Simulation summary

r2SCAN meta-GGA gives K2ZnH4 (space group Pnma) (remark: without LO-TO splitting) a top zone-centre optical mode of 1590 cm⁻¹. r2SCAN meta-GGA gives YCo(CN)6 (space group P63/mmc) (remark: without LO-TO splitting) a top zone-centre optical mode of 2265 cm⁻¹. r2SCAN meta-GGA gives Y2Cu2O5 (space group Pna21) (remark: without LO-TO splitting) a top zone-centre optical mode of 628 cm⁻¹. r2SCAN meta-GGA gives BaCaRu2O8 (space group R-3) (remark: without LO-TO splitting) a top zone-centre optical mode of 852 cm⁻¹. r²SCAN+rVV10 gives AsOF (space group Cc) (remark: without LO-TO splitting) a top zone-centre optical mode of 794 cm⁻¹. r²SCAN+rVV10 predicts that Sr2InTeS5 (space group Cmc21) (remark: has imaginary modes; without LO-TO splitting) has a top zone-centre optical mode of 344 cm⁻¹. r2SCAN meta-GGA gives boron carbide (B13C2) (remark: without LO-TO splitting) a top zone-centre optical mode of 1573 cm⁻¹. r2SCAN meta-GGA predicts that ScPtZn (space group Cmcm) (remark: without LO-TO splitting) has a top zone-centre optical mode of 244 cm⁻¹.